compound  space group  system  functional  remark  result
Hf6CoPd2  Amm2, No. 38  (0 1 0) surface plane, 20.6 Å film  BEEF-vdW  -  density of states within about 0.2 eV of the Fermi level 0.997 states/eV per atom
Mg2Pd2Ga3  C2/m  (001) surface, 18.6 Å film  WC  -  work function 4.09 eV
MgScZr2  P4mm, No. 99  (1 1 0) surface plane, 11.1 Å film  DFT (LDA)  doubtful: it includes the strain energy of another functional's geometry  surface energy 1.45 J/m2
Ti6NbMoC4  R3m, No. 160  neutral interstitial H atom (H_i), 24-atom cell  hybrid DFT (HSE06)  -  density of states within about 0.4 eV of the Fermi level 0.484 states/eV per atom